Calculated properties

crystal & space group & method & remark & result \\
\hline
Cu2CdSiSeS3 & Cm & r2SCAN meta-GGA & signs depend on the cell's orientation & piezoelectric stress coefficient (e11) 0.00 C/m²; piezoelectric stress coefficient (e12) -0.02 C/m²; piezoelectric stress coefficient (e13) -0.02 C/m²; piezoelectric stress coefficient (e15) 0.30 C/m²; piezoelectric stress coefficient (e24) -0.27 C/m²; piezoelectric stress coefficient (e26) -0.01 C/m² \\
La₂Mo₂O₉ & P1 & r2SCAN meta-GGA & signs depend on the cell's orientation & piezoelectric stress coefficient (e11) -0.88 C/m²; piezoelectric stress coefficient (e12) -0.48 C/m²; piezoelectric stress coefficient (e13) -0.29 C/m²; piezoelectric stress coefficient (e14) -0.08 C/m²; piezoelectric stress coefficient (e15) -0.49 C/m²; piezoelectric stress coefficient (e16) -0.11 C/m² \\
GaSnIrS₂ & Cm & r2SCAN meta-GGA & signs depend on the cell's orientation & piezoelectric stress coefficient (e11) -0.51 C/m²; piezoelectric stress coefficient (e12) -0.47 C/m²; piezoelectric stress coefficient (e13) -0.21 C/m²; piezoelectric stress coefficient (e15) -0.06 C/m²; piezoelectric stress coefficient (e24) -0.40 C/m²; piezoelectric stress coefficient (e26) 0.15 C/m² \\
YIn(PO₄)₂ & I4̄m2 & r2SCAN meta-GGA & signs depend on the cell's orientation & piezoelectric stress coefficient (e15) 0.21 C/m²; piezoelectric stress coefficient (e31) 0.05 C/m² \\
AgBiFe₂O₆(O₂) & P1 & PBEsol+U & signs depend on the cell's orientation & piezoelectric stress coefficient (e21) -0.86 C/m²; piezoelectric stress coefficient (e22) -1.53 C/m²; piezoelectric stress coefficient (e23) -0.54 C/m²; piezoelectric stress coefficient (e24) -0.76 C/m²; piezoelectric stress coefficient (e25) -0.12 C/m²; piezoelectric stress coefficient (e26) 0.57 C/m² \\
gamma-BaAlF₅ & P2₁ & r2SCAN meta-GGA & signs depend on the cell's orientation & piezoelectric stress coefficient (e14) 0.10 C/m²; piezoelectric stress coefficient (e16) -0.45 C/m²; piezoelectric stress coefficient (e21) -0.15 C/m²; piezoelectric stress coefficient (e22) 0.69 C/m²; piezoelectric stress coefficient (e23) 0.27 C/m²; piezoelectric stress coefficient (e25) 0.09 C/m² \\
Ti₃Pt₄Bi₂Sb₂ & I4̄2m & r2SCAN meta-GGA & signs depend on the cell's orientation & piezoelectric stress coefficient (e14) -0.37 C/m²; piezoelectric stress coefficient (e36) -0.36 C/m² \\
ordered CuBSe₀.₅S₁.₅ & C2 & r2SCAN meta-GGA & signs depend on the cell's orientation & piezoelectric stress coefficient (e34) 0.09 C/m²; piezoelectric stress coefficient (e36) 0.01 C/m² \\
Li₃PS₄ & Pmn2₁ & r2SCAN meta-GGA & signs depend on the cell's orientation & piezoelectric stress coefficient (e15) 0.11 C/m²; piezoelectric stress coefficient (e24) 0.12 C/m²; piezoelectric stress coefficient (e31) 0.19 C/m²; piezoelectric stress coefficient (e32) 0.16 C/m²; piezoelectric stress coefficient (e33) -0.29 C/m² \\
ordered YAgSe₁.₅S₀.₅ & Cm & r2SCAN meta-GGA & signs depend on the cell's orientation & piezoelectric stress coefficient (e11) 0.14 C/m²; piezoelectric stress coefficient (e12) -0.03 C/m²; piezoelectric stress coefficient (e13) -0.02 C/m²; piezoelectric stress coefficient (e15) -0.10 C/m²; piezoelectric stress coefficient (e24) 0.01 C/m²; piezoelectric stress coefficient (e26) -0.06 C/m² \\
Bi₂NiGaO₆ & R3 & r2SCAN+U and HSE06 & signs depend on the cell's orientation & piezoelectric stress coefficient (e11) -0.07 C/m²; piezoelectric stress coefficient (e14) -0.20 C/m²; piezoelectric stress coefficient (e15) 1.14 C/m²; piezoelectric stress coefficient (e22) 0.57 C/m²; piezoelectric stress coefficient (e31) 1.64 C/m²; piezoelectric stress coefficient (e33) 1.98 C/m² \\
AgGaP₂S₆ & C2 & r2SCAN+rVV10 and r2SCAN & signs depend on the cell's orientation & piezoelectric stress coefficient (e14) -0.02 C/m²; piezoelectric stress coefficient (e16) -0.08 C/m²; piezoelectric stress coefficient (e21) -0.09 C/m²; piezoelectric stress coefficient (e22) 0.07 C/m²; piezoelectric stress coefficient (e23) 0.02 C/m²; piezoelectric stress coefficient (e25) 0.01 C/m² \\
CaLaAlO₄ & I4mm & r2SCAN meta-GGA & signs depend on the cell's orientation & piezoelectric stress coefficient (e15) -0.32 C/m²; piezoelectric stress coefficient (e31) 0.40 C/m²; piezoelectric stress coefficient (e33) -2.41 C/m² \\
InAl2N3 & Cc & r2SCAN meta-GGA & signs depend on the cell's orientation & piezoelectric stress coefficient (e11) 0.45 C/m²; piezoelectric stress coefficient (e12) -0.52 C/m²; piezoelectric stress coefficient (e13) 0.01 C/m²; piezoelectric stress coefficient (e15) 0.31 C/m²; piezoelectric stress coefficient (e24) 0.32 C/m²; piezoelectric stress coefficient (e26) -0.49 C/m² \\
Mg₂MnSbO₆ & P1 & r2SCAN+U and HSE06 & signs depend on the cell's orientation & piezoelectric stress coefficient (e31) 0.31 C/m²; piezoelectric stress coefficient (e32) 0.33 C/m²; piezoelectric stress coefficient (e33) -0.32 C/m²; piezoelectric stress coefficient (e34) -0.40 C/m²; piezoelectric stress coefficient (e35) 0.12 C/m²; piezoelectric stress coefficient (e36) -0.01 C/m² \\
monoclinic Cu₂SiS₃ & Cc & r2SCAN meta-GGA & signs depend on the cell's orientation & piezoelectric stress coefficient (e11) 0.14 C/m²; piezoelectric stress coefficient (e12) -0.05 C/m²; piezoelectric stress coefficient (e13) -0.03 C/m²; piezoelectric stress coefficient (e15) -0.05 C/m²; piezoelectric stress coefficient (e24) -0.06 C/m²; piezoelectric stress coefficient (e26) -0.08 C/m² \\